## Ir2Rh2FeY2B4 (space group Fmmm)
r2SCAN results
elastic modulus c44: 114 GPa
elastic modulus c55: 100 GPa
elastic modulus c66: 109 GPa

## Fe2VNbSb2 (space group Pm)
r2SCAN results
average partial charge on niobium by Bader partitioning: 1.09 e
average partial charge on vanadium by Bader partitioning: 1.01 e
average partial charge on iron by Bader partitioning: -0.65 e
average partial charge on antimony by Bader partitioning: -0.40 e

## Cs3RbCo2Cl8 (space group P-3m1)
r²SCAN+U+rVV10 results
average partial charge on cesium by Bader partitioning: 0.89 e
average partial charge on rubidium by Bader partitioning: 0.84 e
average partial charge on cobalt by Bader partitioning: 1.22 e
average partial charge on chlorine by Bader partitioning: -0.74 e

## CeLi2Rb2Se4 (space group C2/m)
r²SCAN+rVV10 results
mh* (∥ a): 1.2 m₀
hole mass along the b-axis: 2.6 m₀

## C15H22O3 (space group P1)
r²SCAN+rVV10 results
n(C 2p) per atom summed over filled states: 2.8
VBM-referenced center of mass of the occupied C 2p partial DOS: -4.89 eV
n(H 1s) per atom summed over filled states: 0.6
VBM-referenced center of mass of the occupied H 1s partial DOS: -5.28 eV
n(O 2p) per atom summed over filled states: 4.6
VBM-referenced center of mass of the occupied O 2p partial DOS: -4.64 eV

## C16H13ClO3 (space group P-1)
r²SCAN+rVV10 results
average partial charge on carbon by Bader partitioning: 0.18 e
average partial charge on hydrogen by Bader partitioning: 0.07 e
average partial charge on oxygen by Bader partitioning: -1.17 e
average partial charge on chlorine by Bader partitioning: -0.27 e

## AlV14 (space group P4_2/mnm)
r2SCAN results
calculated bandgap: 0.0 eV

## Al2Ni9Fe (space group P4/mmm)
r2SCAN results
spontaneous magnetization: 0.64 T
spin polarisation at the Fermi level: -47 %